Simulation summary

gaseous GeHF2Cl, name: chlorodifluorogermane by binary-encounter-Bethe (BEB) theory on G0W0 levels//ωB97X-D3(BJ) (remark: this method missed its lab check) → maximum of the total ionization cross section σ_ion(E) for electron collisions 8.36 Å²
amorphous SiO2 film with Mo(110) top and bottom electrodes and 1.8 × 10¹⁴ cm⁻² of extra oxygen, O atom (bonded to 2 Si at 1.64 to 1.66 Å with an angle of 123°; 2.8 Å from the defect's centre; 3.2 Å into the amorphous SiO2 from the electrode's outer plane) at N on O's site (1.5 Å outside the electrode's outer plane) in a stack by PBEsol ΔSCF on r²SCAN geometries (remark: atoms' shifts narrowly missed their lab check; one small model of the interface; the stack has a lower, rebuilt form; the shift's zero is unsure by a few tenths of an eV) → shift in the oxygen 1s core-electron binding energy from its mean between 3 and 5.5 Å from the metal in defect-free amorphous SiO2 -0.50 eV, initial-state component of the O 1s CLS vs. the mean line in defect-free a-SiO2 at 3–5.5 Å from the metal 0.19 eV, final-state relaxation contribution to the O 1s BE shift relative to the average for atoms 3 to 5.5 Å from the metal in pristine amorphous SiO2 -0.69 eV